First-principles data

Task: estimate the PET-OMat-S (machine-learned potential) result for the manganese cadmium oxide MnCd3O4 [Pmmm, No. 47].
Answer: cell volume per atom 13.2 Å^3/atom

Task: estimate the DFT-r2SCAN result for SbAsO4 [I41/a, No. 88].
Answer: average electron effective mass 0.56 m_e